Crystal; Symmetry; Case; Method; Density of states within about 0.4 eV of the Fermi level [states/eV per atom]; Energy relative to the unstrained cell [meV/atom]; Mean in-plane stress, positive in tension [GPa]
Co2Ni3Si10; I4/mmm; -3% biaxial strain in the (001) plane; DFT-PBEsol; 0.205; 17.04; -7.342